Formula & Symmetry & System & Method & Remark & Result \\
\hline
Sn$_{7}$Ge$_{2}$Si$_{5}$ & No. 44 & Al$_{\mathrm{Sn}}$ (site 6 of 7), sublattice concentration 1/14 & HSE06 & - & density of states within about 0.4 eV of the Fermi energy 0.104 states/eV per atom \\
cadmium arsenide CdAs$_{2}$ & No. 92 & - & r2SCAN & - & volume 27 Å³ per atom \\
Ag$_{2}$Al$_{2}$STe$_{3}$ & No. 1 & - & EV93 & - & m$_{e}$* 0.19 m0 \\
strontium lanthanum platinum phosphide SrLaPt$_{2}$P$_{2}$ & No. 194 & V$_{\mathrm{La}}^{×}$, supercell size: 36 atoms, reference: pure elements & MACE-MPA-0 (machine-learned potential) & - & E$_{f}$ 4.8 eV \\
yttrium iron chromium silicide YFeCrSi$_{2}$ & No. 119 & - & PBEsol & - & lattice constant a 3.864 Å; cell length c 10.17 Å; ρ 5.530 g/cm³; mean nearest-neighbour distance 2.468 Å; minimum distance between any two atoms 2.335 Å \\
intermetallic Zr$_{4}$NiBi$_{2}$ & No. 140 & - & r2SCAN+rVV10 & doubtful: it includes the strain energy of another functional's geometry & E$_{f}$ -0.5 eV/atom \\
BaSi2 & P4332 & Ta substituting for Ba, 12.5% Ta & r2SCAN & - & lattice constant a 6.620 Å; mean distance between the dopant and its 8 nearest neighbours 2.916 Å; atomic volume change ΔΩ/Ω$_{0}$ -5.216 % \\
Pd3NiS4 & P42/m & neutral Pd vacancy (site 1 of 2), 32-atom cell, from the pure elements & LDA & doubtful: it includes the strain energy of another functional's geometry & E$_{f}$ 2.4 eV \\
IrAl5 & I4/mcm & neutral Ir vacancy, 48-atom cell & HSE03 & - & density of states within about 0.4 eV of the Fermi energy 0.276 states/eV per atom \\
RuIr2Co2 & R-3m & (0001) surface, 10.5 Å film & r2SCAN & - & density of states within about 0.2 eV of the Fermi energy 1.124 states/eV per atom; spin polarisation in the vicinity of the Fermi level -10.37 %; maximum site-projected spin moment 2.222 μ_B \\
intermetallic Sr$_{3}$Ni$_{4}$Cu$_{4}$ & No. 121 & Au$_{\mathrm{Cu}}$, sublattice concentration 1/12 & optB88-vdW & doubtful: it includes the strain energy of another functional's geometry & energy of substitution -0.9 eV \\
Zr4SnC2Sb & P-6m2 & neutral Zr vacancy (site 1 of 2), 32-atom cell, from the pure elements & r2SCAN & doubtful & E$_{f}$ 3.9 eV \\
intermetallic PdIn$_{6}$ & No. 123 & Ga$_{\mathrm{In}}$ (site 1 of 3), sublattice concentration 1/24 & PBEsol & - & density of states within about 0.4 eV of the Fermi energy 0.457 states/eV per atom \\
intermetallic Hf$_{4}$CoAg(110) & No. 123 & film thickness 8.9 Å & HSE06 & doubtful: it includes the strain energy of another functional's geometry & surface energy per unit area 2.0 J/m^2 \\
intermetallic Fe$_{4}$Pd$_{5}$ & No. 139 & - & MS1 & - & density of states within about 0.4 eV of the Fermi energy 0.771 states/eV per atom; spin polarisation in the vicinity of the Fermi level -60.39 %; maximum site-projected spin moment 3.212 μ_B \\
Ba3Hf2MnO9 & P-3m1 & - & HSE06 & - & calculated largest eigenvalue gap in the neighborhood of the Fermi level 3.625 eV; calculated HOMO-LUMO gap 3.625 eV; maximum site-projected spin moment 2.790 μ_B \\
Ba5Ag2Sn & Fmmm & Pb substituting for Ag, 1 in 8 & PBEsol & - & density of states within about 0.4 eV of the Fermi energy 0.947 states/eV per atom \\
LaAu2 & - & (110) film, about 8 Å thick & BEEF-vdW & - & electron work function 3.6 eV \\
A15 Mo$_{3}$Al & - & Li$_{\mathrm{Mo}}$, sublattice concentration 1/24 & optB88-vdW & doubtful: it includes the strain energy of another functional's geometry & energy of substitution 1.8 eV \\
Hg$_{2}$Zn$_{2}$SeTe$_{3}$ & No. 156 & - & r2SCAN & - & lattice constant a 4.402 Å; cell length c 14.55 Å \\
intermetallic CoAg & No. 164 & - & r2SCAN & - & density of states within about 0.4 eV of the Fermi energy 0.605 states/eV per atom; spin polarisation in the vicinity of the Fermi level -56.77 %; maximum site-projected spin moment 2.069 μ_B \\
AlGe9Si2 & P-1 & far pair & PET-MAD-S 1.6 (machine-learned potential) & - & pair interaction energy (negative = attractive) 0.176 eV \\
zirconium titanium germanide ZrTi$_{5}$Ge$_{3}$ & No. 38 & - & r2SCAN & - & density of states within about 0.4 eV of the Fermi energy 0.662 states/eV per atom; ΔH$_{mix}$ relative to Zr$_{2}$Ge (P$\bar{6}$2m) and Ti$_{2}$Ge (P$\bar{6}$2m) 66.57 meV per atom \\
CaTa26C27 & Fm-3m & - & r2SCAN & - & lattice constant a 13.42 Å \\
Ga3AlNP3 & P3m1 & neutral Ga interstitial, 32-atom cell & HSE06 & - & calculated HOMO-LUMO gap 0.000 eV \\
Rb2NbO3F & I4mm & (100) surface, 8.0 Å film & LDA & - & ionization potential (IP) 4.4 eV \\
sodium oxide NaO & No. 64 & (110) facet, film thickness 6.4 Å & N12-SX & - & calculated band gap 3.0 eV \\
barium thorium silver selenide Ba$_{2}$ThAg$_{2}$Se$_{5}$ & No. 12 & (010) facet, film thickness 4.3 Å & HSE06 & - & surface energy per unit area 0.5 J/m^2 \\
SnGe4CSi2 & P1 & - & SevenNet-0 (machine-learned potential) & - & Voigt–Reuss–Hill shear modulus 21.41 GPa; modulus of elasticity (Hill average) 58.11 GPa; maximum zone-centre vibrational frequency of the computational cell 658.1 1/cm; ΔH$_{mix}$ relative to SnGe$_{5}$Si$_{2}$ (I$\bar{4}$) and SnC$_{5}$Si$_{2}$ (I$\bar{4}$) 110.0 meV per atom; Hill-averaged Poisson ratio 0.357; Vickers hardness H$_{V}$ from an empirical formula 3.232 GPa \\
Sr$_{2}$AlGeAs(100) & No. 11 & film thickness 14.6 Å & HSE06 & - & calculated minimum direct band gap 0.820 eV \\
intermetallic Mo$_{2}$CrMn$_{3}$ & No. 166 & W$_{\mathrm{Mo}}$, sublattice concentration 1/8 & r2SCAN & doubtful & density of states within about 0.4 eV of the Fermi energy 0.905 states/eV per atom; spin polarisation in the vicinity of the Fermi level -7.05 %; net spin magnetization integrated over the cell 20.65 μ_B; maximum site-projected spin moment 2.439 μ_B \\
NaLi2AgI4 & I-42m & - & r2SCAN & - & calculated band gap 3.7 eV \\